Within r2SCAN, glide by [010] on the (100) slip plane of Ga2O3 (space group #12) (cut between planes with d = 1.82 Å, axes chosen so that a > c > b) is found to have a slip vector length of 3.040 Å.
Within r2SCAN, shear displacement of 1/6[11-2] across the (111) slip plane in Si (space group #227) (slip between the narrowly spaced planes (glide set), biaxial in-plane strain of −2%) is found to have a slip vector length of 2.178 Å.